Calculated properties

alpha-aluminum(III) oxide, V_O-F_O pair, charge +1, atom: F with 4 Al at 1.92 to 2.17 Å, part of the defect / HSE06 ΔSCF on r2SCAN geometries (remark: such values missed their lab check, which had only other elements) / F 1s core-level shift with respect to F_O in the +1 charge state: -0.25 eV
one Ru atom on free-standing monolayer h-BN with a single B vacancy, at 4% biaxial tension, as adsorbed / r2SCAN+rVV10 / q_Bader(Ru): 1.06 e / Hirshfeld moment on Ru: 0.86 μB / total magnetic moment: 1 μB / distance of closest approach between Ru and N atoms: 1.92 angstrom
hcp cobalt metal (No. 194), diffusion of the Ru_Co-V_Co complex, path: the lowest for long-range travel / RPBE / activation barrier for hopping: 0.83 eV
amorphous In-Ga-Zn oxide (In:Ga:Zn = 4:1:1), O atom (neighbours Zn at 1.94 Å (which has 5 O), In at 2.04 Å (6 O), In at 2.05 Å (5 O); 3.16 Å from the defect) at an O vacancy (charge 0; the missing O was bonded to 3 In and 1 Zn; nearest metals In at 1.9 Å, In at 2.0 Å, In at 2.4 Å, Zn at 2.7 Å and Ga at 3.6 Å) / r2SCAN ΔSCF (remark: not checked against measurements; a learned potential made the glass; it may ionize in a larger cell) / O 1s core-level shift (CLS) from the mean O binding energy in the pristine film: -0.77 eV
a-InGaZnO4 (cooling rate 3 K/ps), O atom (bonded to 3 In; 2.72 Å from the defect) at an O vacancy holding two H (charge +2; as one H on metal and a hydroxyl; the missing O was bonded to 2 In and 1 Ga; nearest metals Ga at 1.9 Å, In at 2.0 Å, In at 2.3 Å, Ga at 3.3 Å and Zn at 3.6 Å) / LAK on r2SCAN geometries (remark: such values missed their lab check; a learned potential made the glass) / nuclear quadrupole coupling constant C_Q of ¹⁷O: 3.09 MHz
bulk SiGe (F-43m) in which 0.926% of the germanium sites are occupied by phosphorus (impurity density 2.2×10²⁰ cm⁻³), chemically ordered alloy, periodic neutral impurities, r2SCAN lattice of the undoped host, spin-orbit coupling neglected / LAK on r2SCAN geometries (remark: the same calculation in HSE06 missed its lab check) / rigid-band electron optical effective mass of the undoped host at equal carrier density: 0.319 mₑ / unscreened plasma energy of the undoped host in the rigid-band approximation at the same electron concentration: 0.968 eV
CH3C(CH)CH adsorbed on the Al/Rh-terminated RhAl(110) surface / RPBE//rev-vdW-DF2 (remark: the same calculation in rev-vdW-DF2 missed its lab check) / formation energy relative to CH4(g) and H2(g): 5.49 eV
elementary step CH3OH* + * → CH2OH* + H* on Rh(111) / r2SCAN+rVV10//rev-vdW-DF2 (remark: not checked against measurements; the slab's lower magnetic state isn't used) / reaction energy for separately adsorbed reactants and products: -0.22 eV
m-hafnium(IV) oxide, H_i center, charge -1, C1 symmetry, atom: the defect's H, with 3 Hf and 4 O as neighbours / r2SCAN / single-atom spring constant k_max along the stiffest direction with all other atoms clamped: 8.60 eV/Å² / second-largest eigenvalue of the single-atom Hessian (all other atoms frozen): 7.11 eV/Å² / on-site force constant along the softest direction (all other atoms fixed): 3.20 eV/Å² / ΔZPE (H − D, harmonic approximation): 69 meV
SiH4 adsorbed on the hydroxylated (10-10) surface of wurtzite ZnO carrying 3.0 terminal OH, 3.0 bridging OH and 3.0 H2O per nm², adsorbed as the whole molecule, 0.75 per square nanometre / r2SCAN+rVV10 / deformation energy of the substrate: 0.00 eV / adsorbate distortion energy: 0.00 eV / adsorbate-slab interaction energy, excluding deformation energies: -0.32 eV / non-local van der Waals contribution to the adsorption energy: -0.17 eV / change in zero-point energy upon adsorption: 0.04 eV / maximum adsorbate vibrational wavenumber (harmonic approximation): 2245 cm⁻¹
clean (110) surface of molybdenum, reaction NMe3 → C3H8N* + H* (by C-H scission; NMe3 = trimethylamine), simulation cell cross-section 1.12 nm² / rev-vdW-DF2//r2SCAN+rVV10 (remark: not checked against measurements) / energy of the adsorbed products relative to the separated reactants: -1.89 eV
β-Si3N4(0001) functionalized with NH2 at 6.0/nm² and NH at 6.0/nm², band of the bend of NH bonded to two Si (the 2nd highest in wavenumber of 3 such; one mode per cell) at the reacting site after the step N-H* + SiMe3Cl → N-SiMe2Cl* + CH4, supercell cross-section 1.5 nm² / r2SCAN+rVV10 (remark: not checked against measurements; the product may have lower forms) / I_IR per cell (E ⊥ surface): 0.3 km/mol
bare, unpassivated (100) MgO, S atom (in SH; bonded to H, and to Mg of the surface; accepting an H bond from O) of reacted H2S (split into SH (on Mg) and H (on O)), adsorbate coverage of 0.71 per nm² / r2SCAN+rVV10 (remark: other products may be lower) / bonded S–H distance: 1.34 angstrom / sulfur–magnesium bond distance to the surface: 2.57 angstrom / H···A hydrogen-bond length (accepted from O): 1.97 angstrom / height z (z = 0 at the top heavy atom of the adsorbate-free surface): 2.5 angstrom
Zr2Si (I4/mcm), jump of one host Zr atom into a neighboring Zr vacancy, 3.53 Å jump with fractional vector 0.18, -0.5, 0 / PBEsol (remark: not checked against measurements; not relaxed in its magnetic state) / migration energy E_m: 2.94 eV
solid C8H18Si2 (SMILES C[Si](C)(C)C#C[Si](C)(C)C), molecular crystal, space group P21/c, 2 formula units per primitive cell / r2SCAN+rVV10//rev-vdW-DF2 (remark: the same calculation in rev-vdW-DF2 missed its lab check on differences between like compounds; melting and decomposition are ignored; a very soft mode may overstate the entropy and pressure) / log10 vapour pressure (Pa) at -25 °C: 0.6 / log10 vapour pressure (Pa) at 25 °C: 3.2 / log10 vapour pressure (Pa) at 75 °C: 5.0 / sublimation temperature at 1 Torr vapor pressure: 275 K
gaseous Mo(CO)4(PF3), name: tetracarbonyl(trifluorophosphine)molybdenum / ωB97M-V//ωB97X-D3(BJ) / energy of the relaxed cation relative to the cation at the neutral geometry: -0.39 eV / energy of the optimised anion relative to the vertically formed anion: -0.24 eV
Ag-for-Sn substitution in a freestanding monolayer of SnO / rev-vdW-DF2 (remark: such values missed their lab check) / (2−/−) charge transition level above the VBM: 3.50 eV / (2−/−) charge transition level below the CBM: -0.46 eV / charge-state transition energy E(-1/-2) on the absolute vacuum scale: -2.08 eV
a-In-Ga-O (cation ratio In:Ga = 1:5), O atom (bonded to 3 Ga; 2.77 Å from the defect) at interstitial H (charge -1; as a hydroxyl; nearest metals Ga at 2.6 Å, Ga at 2.6 Å, In at 2.8 Å, Ga at 3.1 Å and Ga at 3.1 Å) / r2SCAN (remark: such values missed their lab check; a learned potential made the glass; metals trap two of the electrons, and in HSE06 such forms are almost never as stable as charge +1) / nuclear quadrupole coupling constant C_Q of ¹⁷O: 4.74 MHz / asymmetry η_Q of the quadrupole coupling tensor: 0.68
elemental silicon-I, F_i-Au_Si pair, net charge -1, electron spin 1/2, roughly Cs local symmetry / r2SCAN on HSE06 geometries (remark: sensitive to the k-mesh) / total spin population on the Au atoms: 0.15 electrons / total spin population on the F atoms: 0.01 electrons / total spin population on the Si atoms: 0.83 electrons
gas-phase reaction B(nPr)3 → B(nPr)2 + nPr / a collision-limit estimate on ωB97M-V//PBE0-D3(BJ) (remark: not checked against measurements) / log10 of an upper bound on the high-pressure rate constant in s⁻¹ at 200 °C: -25.9 / log10 of an upper bound on the high-pressure rate constant in s⁻¹ at 300 °C: -17.8 / log10 of an upper bound on the high-pressure rate constant in s⁻¹ at 400 °C: -12.1
non-crystalline In–Ga–Zn oxide with [In]:[Ga]:[Zn] = 2:1:1, O atom (bonded to 1 In, 1 Ga and 2 Zn; 3.34 Å from the defect) at an O vacancy holding one H (charge +1; as H on metal; the missing O was bonded to 3 In and 1 Zn; nearest metals Zn at 1.9 Å, In at 2.2 Å, In at 2.4 Å, In at 2.6 Å and In at 3.5 Å) / r2SCAN (remark: such values missed their lab check; a learned potential made the glass) / nuclear quadrupole coupling constant C_Q of ¹⁷O: 2.46 MHz / asymmetry η_Q of the quadrupole coupling tensor: 0.85
gas-phase reaction Sb(NiPr2)3 → SbH(NiPr2)2 + iPrN=CMe2 / ωB97M(2)//PBE0-D3(BJ) (remark: not checked against measurements) / one-step activation enthalpy at 298 K: 225.1 kJ/mol
solid Al(C5H7O3)3 (C5H7O3 has SMILES COC(=O)C=C(C)[O-]), molecular crystal, sp. gr. P-1, Z(primitive) = 2 / rev-vdW-DF2 (remark: this method missed its lab check on differences between like compounds; this functional's sublimation energies depend on the pseudopotentials) / energy of sublimation in the static-lattice approximation: 144.1 kJ/mol / molar enthalpy of sublimation at T = 298 K: 139.2 kJ/mol / E_coh (relative to isolated molecules at the in-crystal geometry): 150.9 kJ/mol / molecular relaxation energy (gas-phase minimum minus isolated molecule at its crystal geometry): -6.8 kJ/mol
BeTa2 (No. 140), r²SCAN geometry / PBEsol / G/A (ballistic) across (001): 0.804 ×10¹⁵ S/m² / G/A (ballistic) across (100): 0.569 ×10¹⁵ S/m² / G/A (ballistic) across (110): 0.598 ×10¹⁵ S/m² / G/A (ballistic) across (101): 0.747 ×10¹⁵ S/m² / G/A (ballistic) across (111): 0.720 ×10¹⁵ S/m²